Simulation summary

crystal; symmetry; case; theory; remark; result; experimental value
Ge3Si; P-4m2; +3% biaxial strain in the (001) plane, other dimensions held; r²SCAN; -; "energy relative to the unstrained cell 21.43 meV/atom; mean in-plane stress, positive in tension 4.953 GPa"; -
ordered Si0.5Ge0.5; P-3m1; -; GGA-PBEsol; doubtful: the gap is so narrow that the bands may be crossed or inverted; theoretical band gap 0.06 eV; Si0.5Ge0.5 (alloy, amorphous): optical gap 1.43 eV (film, hydrogenated a-Si,Ge:H, about 50 at.% Ge, magnetron sputtered, Tauc plot)